Simulation summary

Measurements on Ag0.5Au0.5 (alloy, Fm-3m) find a formation enthalpy of -0.95 kcal/mol (solid solution). Within LDA, AuAg in I41/amd is found to have a heat of formation of -0.05 eV/atom. TiRu3B in Pm-3m was studied in r2SCAN+rVV10, where its heat of formation equals -0.32 eV/atom. Within TM, ordered Mg$_{0.25}$Cd$_{0.75}$F$_2$ in Immm, No. 71 is found to have a heat of formation of -2.58 eV/atom. GeSSe in I2$_1$2$_1$2$_1$, No. 24 was studied in r²SCAN, where its heat of formation equals -0.36 eV/atom.